MS0 predicts that a neutral Te interstitial in Sc3Te4 (Pbam) (28-atom cell, Sc-rich) (remark: doubtful: it includes the strain energy of another functional's geometry) has a ΔEf of 4.1 eV. PET-OMat-S (machine-learned potential) gives a neutral Ru-on-Sb antisite defect in Mg2RuCoSb2 (#15) (relative to the pure elements, supercell of 24 atoms) a ΔEf of 2.6 eV. OFR2 gives neutral interstitial B in RuPtO4 (#14) (relative to the pure elements, supercell of 24 atoms) (remark: doubtful: it includes the strain energy of another functional's geometry) a ΔEf of -0.6 eV. DFT-HSE06 gives a neutral Ga monovacancy (site 2 of 2) in Ga3AlAs2Sb2 (#5) (relative to the pure elements, supercell of 32 atoms) (remark: doubtful: it includes the strain energy of another functional's geometry) a ΔEf of 3.4 eV.